Ir₅Rh₄ (I4/mmm), (001) slab, 5.7 Å slab by MACE-MPA-0 (machine-learned potential) => specific surface energy 2.66 J m⁻²
AuCu3-type YSn₃ (Pm-3m), (111) slab, 5.4 Å slab by r2SCAN meta-GGA => specific surface energy 0.55 J m⁻²
In₅N₄P (R3m), (11-20) slab, 7.2 Å slab by PET-OMAD-S (machine-learned potential) => specific surface energy 0.98 J m⁻²
Au₂AgZn (P4/mmm), (110) slab, 6.3 Å slab by HSE06 hybrid DFT (remark: doubtful: it includes the strain energy of another functional's geometry) => specific surface energy 0.88 J m⁻²
MoNiSi (Pnma), (100) slab, 6.0 Å slab by HSE06 hybrid DFT (remark: doubtful: it includes the strain energy of another functional's geometry) => specific surface energy 3.01 J m⁻²
Mg₅VRh₆ (Cmmm), (010) slab, 19.4 Å slab by r2SCAN meta-GGA => specific surface energy 1.53 J m⁻²
SrNiSi₂ (R3m), (11-20) slab, 5.8 Å slab by mBEEF (remark: doubtful: it includes the strain energy of another functional's geometry) => specific surface energy 0.88 J m⁻²
LaAu₂GaSi (P4/nmm), (100) slab, 6.5 Å slab by r2SCAN meta-GGA => specific surface energy 1.19 J m⁻²
Au₂AgAl (P4/mmm), (110) slab, 8.7 Å slab by r2SCAN meta-GGA => specific surface energy 0.96 J m⁻²
Pt₂NiCuAl₆ (P3m1), (11-20) slab, 8.3 Å slab by r2SCAN meta-GGA => specific surface energy 1.55 J m⁻²
high-pressure uranium trioxide, (100) slab, 7.8 Å slab by HSE06 hybrid DFT => specific surface energy 0.54 J m⁻²
cesium tribromide (CsBr₃) (R-3m), (11-20) slab, 12.8 Å slab by r2SCAN meta-GGA => specific surface energy 0.09 J m⁻²